Calculated properties

Compound  System  Theory  Remark  Log10 of the uptake rate on Mo(110) over that on Al2O3 (150 °C)  Log10 of the uptake rate on Mo(110) over that on Al2O3 (250 °C)  Log10 of the uptake rate on Mo(110) over that on Al2O3 (350 °C)
bare Mo(110) versus amorphous Al2O3 with 7.2 OH per nm²  initial uptake of trimethylindium with no inhibitor, precursor at 10 Pa  transition-state theory on r2SCAN+rVV10 (no better than guessing on published processes)  this method missed its lab check on sticking probabilities; first steps on ideal surfaces, not a film's selectivity; one patch of a glass that a learned potential made; the slab has a lower form; this approach missed its lab check on selectivity; uptake on Mo(110) may be too high  0.0  0.0  0.0